Formula & Case & Method & Remark & Result \\
\hline
one Si atom replacing C in the vicinity of the Al$_2$O$_3$/4H-SiC(0001) interface & 3.2 Å into the 4H-SiC from interface 2, the C face, (000-1), of 4H-SiC against Al2O3, at a site bonded to 4 Si & HSE06 & one site in one model; a metastable level; this method missed its lab check; includes rebonding & vertical level above valence band of 4H-SiC (charge -1 to 0) 1.15 eV; relaxation energy after the vertical transition (charge -1 to 0) 1.79 eV; mass-weighted displacement ΔQ between the charge states (0/-1) 9.0 amu^½ Å \\
H_i near SiO$_2$ on polar-face 4H-SiC (model 3) & 0.1 Å into the amorphous SiO2 from interface 2, the C face, (000-1), of 4H-SiC against SiO2, bonded to 1 C at charge +1, bonded to 1 Si at charge -1 & HSE06 & one site in one model; a metastable level; this method missed its lab check; includes rebonding & vertical level above valence band of 4H-SiC (charge 0 to +1) 0.30 eV; relaxation energy after the vertical transition (charge 0 to +1) 2.74 eV; mass-weighted displacement ΔQ between the charge states (+1/0) 7.4 amu^½ Å \\